crystal  symmetry  method  volume [Å^3/atom]
Mg<sub>5</sub>ZnS<sub>2</sub>Se<sub>2</sub>Te<sub>2</sub>  P1  PET-OMAD-S (machine-learned potential)  26.2